SrSiO<sub>3</sub> in No. 221, Ba substituting for Sr, 1/8 substitution | HSE06 | substitution energy 1.4 eV
UCuAs2 in P4/nmm, Li substituting for Cu, 1 in 8 | LDA (remark: doubtful: it includes the strain energy of another functional's geometry) | substitution energy -0.7 eV
InIr<sub>4</sub>Sr<sub>2</sub>Ge<sub>3</sub> in No. 21, As substituting for Ge (4-fold site), 1/9 substitution | PET-OMAD-S (machine-learned potential) | substitution energy 0.2 eV
wurtzite ZnTe in No. 186, Hg substituting for Zn, 1/18 substitution | HSE06 (remark: doubtful: it includes the strain energy of another functional's geometry) | substitution energy 0.7 eV
ordered Sb<sub>2</sub>SSe<sub>0.5</sub>Te<sub>1.5</sub> in No. 1, Cl substituting for Se, 1/4 substitution | LDA (remark: doubtful) | substitution energy -0.5 eV
VCoSi in P63mc, W substituting for V, 1 in 12 | r2SCAN | substitution energy 0.9 eV
Ca2Ag5Zn5 in Pmmm, Y substituting for Ca (next to 10 Ag and 8 Zn), 1 in 4 | PBEsol | substitution energy -0.1 eV
SnGe3 in Cm, In substituting for Ge (site 10 of 12), 1 in 36 | optB88-vdW (remark: doubtful: it includes the strain energy of another functional's geometry) | substitution energy 0.3 eV